First-principles data

r2SCAN+rVV10 gives amorphous Zr52Hf27Sr21 oxynitride with 16% N (remark: a learned potential made the glass) a mass density of 6.257 g/cm3, an E of 122.385 GPa, an average number of nearest neighbors per cation of 6.260, a mean bond distance of 2.245 Å and a formation energy per atom (E<sub>form</sub>) of -3.271 eV per atom.
r2SCAN+rVV10 predicts that Ge<sub>14</sub>As<sub>26</sub>Sb<sub>18</sub>Se<sub>42</sub> glass (remark: a learned potential made the glass) has a mass density of 4.905 g/cm3, an E of 23.619 GPa, an average number of nearest neighbors per atom of 2.740, a mean bond distance of 2.526 Å and a formation energy per atom (E<sub>form</sub>) of -0.074 eV per atom.
r2SCAN gives non-crystalline Co<sub>46</sub>Fe<sub>29</sub>Ta<sub>5</sub>B<sub>20</sub> (remark: a learned potential made the glass) a mass density of 8.71 g/cm3.
r2SCAN+rVV10 gives an amorphous solid of 63.3% In2O3, 13.0% SnO2, 23.7% ZnO by moles (remark: a learned potential made the glass) a mass density of 6.82 g/cm3.